- electron-induced cleavage of a free CH2CN molecule into neutral CN, the CH2⁺ fragment ion and 2 outgoing electrons, parent molecule: cyanomethyl radical: B2GP-PLYP-D3(BJ)//ωB97X-D3(BJ) (remark: not checked against measurements) 0 K thermochemical limit for the reaction 16.26 eV
- intralayer B interstitial in free-standing monolayer 2H-MoS2: r²SCAN+rVV10 (remark: the same atoms are lower as another defect; such values missed their lab check) charge-state transition level (1+/0) referenced to the VBM 0.95 eV, charge-state transition level (1+/0) under the CBM 0.82 eV, CTL (+1/0) w.r.t. vacuum -5.21 eV, charge-state transition level (0/1-) referenced to the VBM 1.62 eV, charge-state transition level (0/1-) under the CBM 0.15 eV, CTL (0/-1) w.r.t. vacuum -4.54 eV
- gas-phase dissociative electron attachment e⁻ + Hf(NHMe)4 → Hf(NHMe)3⁻ + NHMe: ωB97M-V//ωB97X-D3(BJ) (remark: not checked against measurements) 0 K thermochemical limit for the reaction 4.12 eV
- one Pd atom on free-standing monolayer 1H-MoS2 with O in place of both S atoms of one column, where it lands, in a periodic sheet of 81 atoms: HSE06+rVV10 on r²SCAN+rVV10 geometries HOMO energy relative to the vacuum level on the atom's side -6.06 eV, absolute LUMO level on the vacuum scale, atom side -4.18 eV